Simulation summary

Formula & Space group & System & Functional & Remark & Result \\
\hline
germanium & - & $\mathrm{Si_{Ge}}$-$\mathrm{F_{i}}$ pair, charge-state-specific ground-state geometry & DD-r²SCAN & - & charge-state transition level (+1/−1) referenced to the VBM 0.07 eV; pressure coefficient of the (+1/-1) transition level relative to the valence band maximum -34 meV/GPa; pressure coefficient of E$_C$ − ε(+1/-1) 82 meV/GPa \\
N on O's site near the interface of amorphous Al2O3 on β-Ga2O3(-201) & - & 3.3 Å into the β-Ga2O3 from interface 1 & HSE & one site in one model; a metastable level; an unsure charge correction; this method missed its lab check & (+4/+3) trap energy level above the β-Ga$_2$O$_3$ valence band (E$_T$ − E$_V$) 0.98 eV \\
zinc oxide & - & $\mathrm{Ag_{Zn}}$-$\mathrm{F_{O}}$ pair, charge +1, spin 1/2, about Cs symmetry, nucleus: F with 3 Zn at 2.08 to 2.11 Å, part of the defect, 2.58 Å from the atom with the most spin & HSE & in a test radical the isotropic part was over 25% off the all-electron value & smallest-magnitude ¹⁹F HFC tensor principal component -10.7 MHz; intermediate-magnitude principal value of the ¹⁹F hyperfine tensor -17.5 MHz; principal value of A(¹⁹F) with the largest magnitude -18.0 MHz; core-electron contribution A$_{1c}$ to the ¹⁹F Fermi contact term 0.37 MHz \\
oxygen vacancy (V_O) close to the interface between amorphous HfO$_2$ and amorphous Al$_2$O$_3$ & - & 4.1 Å from interface 1 in a-HfO$_2$, coordinated by 3 Hf & TASK & one site in one model; shallow levels aren't counted; a lower structure may be missing & stable defect charge at E$_F$ − E$_V$ = 0, with E$_V$ that of a-HfO$_2$ 2 e; equilibrium defect charge in the n-type limit, E$_F$ = E$_C$ of amorphous HfO$_2$ -2 e \\
solution-phase reaction SiF$_3$(OAl(OH)$_2$(H$_2$O)) + H$_3$PO$_4$ = SiF$_3$(OP(O)(OH)$_2$) + Al(OH)$_3$(H$_2$O) (as written, in water) & - & pure water as a continuum only, non-dissociated solutes at 1 mol/L & DLPNO-CCSD(T)/CBS//B3LYP-D4 plus ωB97M-V/SMD solvation & checked against only a few measurements & Gibbs free energy change for the reaction at 25 °C 51.5 kJ mol⁻¹ \\
reaction Mo(CH2CHCH2)Cp(CO)2(g) + 1/5 NH3(g) → Mo(s) + 13/5 CH2CCH2(g) + 1/5 HCN(g) + 2 CO(g) & - & - & optB88-vdW//rev-vdW-DF2 & this method missed its lab check, putting depositions too far uphill & E$_{elec}$(products) − E$_{elec}$(reactants) 5.74 eV; free energy change of the reaction at 200 °C, 1 bar of each gas 2.49 eV; free energy change of the reaction at 300 °C, 1 bar of each gas 1.89 eV; free energy change of the reaction at 400 °C, 1 bar of each gas 1.29 eV \\
InAlP$_2$ & P$\bar{4}$m2, tetragonal & $\mathrm{H_{P}}$ & r²SCAN & - & QTAIM charge of the H atom with the defect in the +2 charge state -0.74 e; QTAIM charge of the H atom with the defect in the 0 charge state -0.82 e; QTAIM charge of the H atom with the defect in the -1 charge state -0.85 e; QTAIM charge of the H atom with the defect in the -2 charge state -0.77 e \\
4H-SiC(000$\bar{1}$) surface with each topmost C atom terminated by one H atom & - & etch step (*Si)3CH + CH3(g) → (*Si)3C• + CH4(g) (CH3• taking H), 0.98 nm² surface cell & HSE06-D3(BJ)//r²SCAN+rVV10 with a CCSD(T) cluster correction & this method missed its lab check on barriers; on the hexagonally stacked one of this polytype's two terraces; semilocal DFT tends to lower or remove radicals' barriers & activation energy from the adsorbed state 0.47 eV; ΔE$_{TS}$ vs. isolated reactants 0.35 eV; ΔE‡_rev (adsorbed products → TS) 0.72 eV; overall energy barrier (largest increase from any state to a subsequent one, including desorption) 0.47 eV \\
a free-standing (101) film of 6 cation layers cut from tetragonal (P42/nmc) ZrO2 & - & indexed on a 3.6 × 3.6 × 5.2 Å cell, bare, doped with 1 Hf for Zr per 45 Å² cell, dopants in the middle layers & LDA on r²SCAN+rVV10 geometries & not checked against measurements & solution energy (taking up monoclinic HfO2 and giving off monoclinic ZrO2) 0.080 eV per Hf; magnitude of the doping-induced change in the vacuum-level step 0.00 eV \\
monoclinic zirconia & - & $\mathrm{Se_{O}}$, charge +3, spin 1/2, on the O site with 3 Zr at a mean 2.09 Å, about C1 symmetry, nucleus: O with 4 Zr at 2.11 to 2.33 Å, 3.07 Å from the atom with the most spin & DD-PBE0 on HSE06 geometries & this charge is never the stable one & ¹⁷O A$_{iso}$ -4.26 MHz; axial component of the ¹⁷O hyperfine tensor, (A∥ − A$_{iso}$)/2 -2.27 MHz; ¹⁷O quadrupolar coupling constant C$_Q$ -0.93 MHz; Voronoi atomic spin population ρ 0.017 electrons \\
Si(CH$_3$)$_2$(N(C(CH$_3$)(NCH$_3$))(CH$_3$))* → Me-amd* + Si(CH$_3$)$_2$* on Co(0001) & - & Me-amd: N,N'-dimethylacetamidinate & harmonic transition-state theory on optB88-vdW//rev-vdW-DF2 & the same calculation in rev-vdW-DF2 missed its lab check on barriers & log10 k$_f$(200 °C) in s⁻¹ 10.0; log10 k$_f$(300 °C) in s⁻¹ 10.5; log10 k$_f$(400 °C) in s⁻¹ 10.9; log10 of the backward rate constant in site⁻¹ s⁻¹ at 300 °C and unit coverages 9.3 \\
amorphous Ga-Zn mixed oxide with a molar Ga-to-Zn ratio of 1:1 & - & O atom (bonded to 1 Ga and 2 Zn; 2.89 Å from the defect) at an O vacancy (charge 0; the missing O was bonded to 2 Ga and 1 Zn; nearest metals Ga at 1.6 Å, Zn at 1.7 Å, Ga at 2.8 Å, Zn at 3.0 Å and Ga at 3.2 Å) & r²SCAN & such values missed their lab check; a learned potential made the glass & ¹⁷O NMR quadrupolar coupling parameter C_Q 4.57 MHz; EFG asymmetry parameter η 0.73 \\
CH$_2$NH$_2$* → CHNH$_2$* + H* on Pt(111) & - & - & optB88-vdW//rev-vdW-DF2 & the same calculation in rev-vdW-DF2 missed its lab check & reaction barrier measured from the adsorbed reactant 0.95 eV \\
clean Rh(111) & - & surface Rh atom (bonded to 9 Rh, and to Ga of the adsorbate; level with the adsorbate-free surface's top heavy atom) beside intact adsorbed GaCl3, adsorbed at an areal density of 1.01/nm² & PBEsol ΔSCF on r²SCAN+rVV10 geometries & its lab check passed, but had no case like this; at best metastable, as a reacted form is lower & Rh 3d5/2 BE (vs. E$_F$, one-point calibration to experiment) 306.94 eV; ΔBE(Rh 3d5/2) vs. the substrate peak -0.28 eV \\
rutile tin dioxide & - & $\mathrm{Tc_{Sn}}$, total magnetic moment 1 μB for q = +2 and 2 μB for q = +1 & HSE06 + one-dimensional multiphonon theory & other routes probably dominate; depends on where the coupling is taken; such values missed their lab check badly, and real capture can be far faster & direct non-radiative multiphonon capture cross-section for electrons at 300 K, defect initially in charge state +2 7.4e-22 cm²; direct non-radiative multiphonon capture cross-section for electrons at 150 K, defect initially in charge state +2 4.5e-22 cm²; direct non-radiative multiphonon capture cross-section for electrons at 450 K, defect initially in charge state +2 2.1e-21 cm²; direct multiphonon electron capture coefficient at 300 K for the defect in charge state +2 1.8e-14 cm³/s; local Arrhenius activation energy of the electron-capture cross-section σ$_n$ at about 300 K, trap charge +2 before capture 0.05 eV \\
HfF4(100) & - & ligand transfer F* + HBr → Br* + HF, which hands Br to a top Hf atom (originally bonded to 6 F), 1.52 nm² cell & r²SCAN+rVV10 & - & Bader atomic charge of the reacting hafnium atom in the transition-state structure 2.89 e; Bader atomic charge of the reacting fluorine atom in the transition-state structure -0.70 e; Bader atomic charge of the reacting hydrogen atom in the transition-state structure 0.45 e; Bader atomic charge of the reacting bromine atom in the transition-state structure -0.38 e \\
TMS-functionalized α-cristobalite SiO$_2$(101) with 2.4 O-TMS and 2.4 OH per nm² & - & C atom (in a molecule with no bond to the surface; bonded to N and 3 C; one of 2 alike) of intact adsorbed W(NtBu)2(NMe2)2, adsorbed at an areal density of 0.61/nm² & r²SCAN on r²SCAN+rVV10 geometries & one of several forms of this termination & C Bader charge (ground state) 0.50 e; Bader charge on core-ionised C, counting the hole's positive charge -0.63 e; core-hole-induced increase in the adsorbate's Bader electron count (overestimates CT) 0.04 \\
amorphous HfO$_2$ with 6.7 OH groups/nm² & - & surface O atom (bonded to Hf, and to C of the adsorbate; accepting an H bond from O; 1.4 Å below the adsorbate-free surface's top heavy atom) beside reacted CF2 (turned into CHF2 (with H from the slab, on Hf and O)), adsorbed at an areal density of 0.84/nm² & PBEsol ΔSCF on r²SCAN+rVV10 geometries & its lab check passed, but had no case like this; one small patch, and a learned potential made the glass; other products may be lower & O 1s binding energy (referenced to the vacuum level of the adsorbate-free surface, calibrated to one measured line) 536.49 eV; ΔBE(O 1s) vs. the substrate peak 1.98 eV \\
silicon nitride cluster model Si(NH$_2$)(OH)$_2$-N(SiH$_3$)$_2$ in the second intermediate state of its Si–N bond-breaking reaction with aqueous H$_2$F$_3$⁻ & - & 3 further explicit waters, etchant at 1 mol/L, associative path; at this point: adduct & ωB97M-V/SMD//B3LYP-D4 & - & Wiberg bond order (WBO) of the silicon–nitrogen bond to the leaving group 0.58; IAO atomic charge at the Si centre 1.84 e; IAO-derived partial atomic charge on the N being displaced -1.33 e \\
clean NiSi(010) (Pnma setting, b the shortest axis) & - & Si atom (bonded to 4 O) of intact adsorbed Si(OEt)4, adsorbed at an areal density of 0.44/nm² & r²SCAN on r²SCAN+rVV10 geometries & the thin slab distorts; the surface is metastable, as it has a lower form & Si Bader charge (ground state) 3.19 e; Bader charge on core-ionised Si, counting the hole's positive charge 3.34 e; core-hole-induced increase in the adsorbate's Bader electron count (overestimates CT) 0.38 \\
an O vacancy near the interface of amorphous La2O3 on amorphous HfO2 & - & 3.2 Å into the amorphous HfO2 from interface 1, at a site bonded to 4 Hf & TASK & one site in one model; the defect moves or rebonds away from this site; not converged with the cell's size; a lower structure may be missing; the same calculation in HSE06 missed its lab check & trap energy E$_T$ − E$_V$ for the +2/0 transition, with respect to the a-La$_2$O$_3$ valence band 3.49 eV \\
Ru2Al3 & I4/mmm & Ca on Ru's site & r²SCAN & - & Ca Bader charge 1.08 e; local magnetic moment on Ca 0.06 μ_B; relaxation volume ΔV$_{rel}$ 14.6 Å^3; shortest Ca-Ru interatomic distance 2.73 Å; shortest Ca-Al interatomic distance 2.76 Å \\
amorphous Ga-Zn mixed oxide with a molar Ga-to-Zn ratio of 1:2 & - & Zn atom (bonded to 3 O; to 4 O without the defect; 1.95 Å from the defect) at an O vacancy (charge 0; the missing O was bonded to 1 Ga and 3 Zn; nearest metals Zn at 1.4 Å, Ga at 1.7 Å, Zn at 1.9 Å, Zn at 2.4 Å and Zn at 3.4 Å) & r²SCAN & such values missed their lab check; a learned potential made the glass & ⁶⁷Zn NQCC (C_Q) 21.2 MHz; EFG asymmetry parameter η 0.79 \\
aluminum nitride & - & $\mathrm{Li_{Al}}$, charge 0, spin 1, about Cs symmetry, nucleus: N with 3 Al at 1.89 to 1.91 Å and 1 Li at 2.20 Å, with the most spin, mean of 2 alike & r²SCAN on HSE06 geometries & in a test radical the isotropic part was over 25% off the all-electron value & ¹⁴N isotropic hyperfine coupling constant 19.7 MHz; ¹⁴N anisotropic hyperfine constant b (A∥ = a + 2b) 15.9 MHz \\
TiN(111) surface with a complete O layer in place of the next N layer and H on a third of the O atoms & - & band of the O-H stretch of OH bonded to three Ti (4 modes per cell), cell area 0.9 nm² & rev-vdW-DF2 & an idealized termination & average length of the stretching bonds 0.974 Å \\
platinum dialuminide & Fm$\bar{3}$m, cubic & $\mathrm{N_{i}}$, with one platinum atom dislodged from its original site & r²SCAN & - & relaxation volume V$_{rel}$ calculated with a supercell of 192 lattice sites -0.1 Å^3; shortest defect–Al distance 1.92 Å; Bader charge on the N point-defect atom -2.47 e \\
initially clean Si(111)-(2×2) adatom–rest-atom surface after adsorption of 1.3 Br atoms per nm² & - & removal of one surface atom as SiBr(g), 1.53 nm² surface cell & r²SCAN+rVV10 & not checked against measurements; an upper bound & energy required for removal at the least strongly held site found, any ligands being taken from the surface 6.11 eV \\
otherwise clean InP(111)A-2×2 & - & reaction C2H5* + H* → C2H6(g) (recombinative desorption) at two bonded surface atoms (In-C2H5 and P-H), 1.80 nm² cell & r²SCAN+rVV10 & not checked against measurements & ΔE$_{rxn}$ (separated products) -0.28 eV; reaction energy ΔE before by-product desorption, products adsorbed -0.53 eV; E$_{des}$ of the gaseous product 0.25 eV \\
an O vacancy with added NH near the interface of orthorhombic Hf0.5Zr0.5O2(100) on amorphous Al2O3 & - & 0.7 Å into the amorphous Al2O3 from interface 1 & r²SCAN & one site in one model; shallow levels aren't counted & lowest-energy charge state with the Fermi level at the valence-band maximum of orthorhombic Hf$_{0.5}$Zr$_{0.5}$O$_2$ 2 e; lowest-energy charge state with the Fermi level at the conduction-band minimum of orthorhombic Hf$_{0.5}$Zr$_{0.5}$O$_2$ 0.00 e \\
cubic yttrium oxide & Ia$\bar{3}$, cubic & $\mathrm{Si_{Y}}$-$\mathrm{Zr_{Y}}$ pair, charge +1, spin 1/2, on the Y site with 6 O at a mean 2.28 Å and the Y site with 6 O at a mean 2.28 Å, about C1 symmetry, nucleus: Si with 4 O at 1.66 to 1.69 Å, part of the defect, 3.84 Å from the atom with the most spin & HSE & this charge is never the stable one; the isotropic part lacks core polarization & isotropic part of the ²⁹Si hyperfine tensor -21.8 MHz; anisotropic ²⁹Si hyperfine constant b (A∥ = a + 2b) -0.87 MHz \\
gas-phase abstraction Ti(CH3)2Cp2 + H → Ti(CH2)(CH3)Cp2 + H2 & - & - & ωB97X-D3(BJ) & - & molar activation entropy from infinitely separated reactants along the doublet reaction path at 1 bar and 298 K -94.6 J/(mol K); zero-point energy correction to the activation enthalpy from separated reactants (doublet pathway) -4.9 kJ mol⁻¹ \\
a-InGaZnO (In:Ga:Zn = 3:1:1) & - & O atom (bonded to 3 In; to 2 In and 1 Zn without the defect; 2.13 Å from the defect) at interstitial H (charge -1; as H on metal; nearest metals Zn at 1.6 Å, In at 1.9 Å, In at 3.0 Å, In at 3.4 Å and In at 3.5 Å) & r²SCAN & not checked against measurements; a learned potential made the glass; usually not the lowest form at this charge; without the cell's charged background, about 0.2 eV higher per unit of positive charge; with the core hole its sign may differ & initial-state oxygen 1s core-electron binding energy minus its mean value in the film without defects -0.55 eV; ΔE$_B$(O 1s, initial state) with respect to the same site in the defect-free cell -0.61 eV \\